DFT results

cubic strontium titanate, Zr at the Sr position (ZrSr) / DD-RSH-CAM / d<sub>min</sub>(Zr–O), q = +2 2.02 Å / Δr(Zr) from the lattice site, q = +2 0.76 Å / d<sub>min</sub>(Zr–O), q = +1 2.03 Å / Δr(Zr) from the lattice site, q = +1 0.78 Å
α-quartz SiO2 (space group P3221), Zr on Si's site / DFT-r2SCAN / d<sub>min</sub>(Zr–O), q = +1 1.90 Å / Δr(Zr) from the lattice site, q = +1 1.24 Å / d<sub>min</sub>(Zr–O), q = 0 1.95 Å / Δr(Zr) from the lattice site, q = 0 0.20 Å / d<sub>min</sub>(Zr–O), q = -2 1.94 Å / Δr(Zr) from the lattice site, q = -2 0.55 Å
ZnInGaO<sub>4</sub> (indium gallium zinc oxide) (space group R3m), Zr at the In position (ZrIn) / DFT-r2SCAN / d<sub>min</sub>(Zr–O), q = +1 2.11 Å / Δr(Zr) from the lattice site, q = +1 0.25 Å
wurtzite beryllium oxide, Zr at the Be position (ZrBe) / DFT-HSE06 / d<sub>min</sub>(Zr–O), q = +2 1.91 Å / Δr(Zr) from the lattice site, q = +2 0.13 Å / d<sub>min</sub>(Zr–O), q = +1 1.94 Å / Δr(Zr) from the lattice site, q = +1 0.23 Å / d<sub>min</sub>(Zr–O), q = 0 2.03 Å / Δr(Zr) from the lattice site, q = 0 0.28 Å